DFT results

Calculations on an ordered alloy with Sn on 1 of 16 Si sites in Si in Fd-3m (neutral Si15Sn cell of symmetry F-43m, in tension along [111], other stresses relaxed) with r2SCAN meta-GGA yield a true stress at 15% tensile strain of 18.8 GPa, a true stress at 17.5% tensile strain of 19.1 GPa, a true stress at 20% tensile strain of 18.7 GPa and a true stress at 22.5% tensile strain of 16.5 GPa. With RPBE, we obtain for an ordered substitutional alloy with B occupying 1/8 of the Al sites in AlN in #186 (hexagonal wurtzite, P3m1-symmetric Al₇BN₈ cell with no net charge, stretched along [0001], free of lateral and shear stress) a true stress at 1% tensile strain of 3.30 GPa, a true stress at 2.5% tensile strain of 8.36 GPa, a true stress at 5% tensile strain of 16.6 GPa, a true stress at 6.2% tensile strain of 20.2 GPa, a true stress at 7.5% tensile strain of 23.6 GPa and a true stress at 8.1% tensile strain of 24.5 GPa.